- Li2PdH4 (space group I4/mmm), neutral H interstitial, 28-atom cell, from the pure elements: DFT (PBEsol) defect formation enthalpy ΔH_f 0.95 eV
- In4PAs3 (space group R3m), neutral P vacancy, 32-atom cell, from the pure elements: DFT (PBE) (remark: doubtful: it includes the strain energy of another functional's geometry) defect formation enthalpy ΔH_f 1.99 eV